{"compound": "KRbNa2Cd2Te4", "space_group": "C222", "method": "AM05", "remark": "doubtful: it includes the strain energy of another functional's geometry", "energy of mixing ΔE_mix (reference states: RbNaCdTe2 and KNaCdTe2, both in space group I-4m2) [meV atom⁻¹]": 0.488}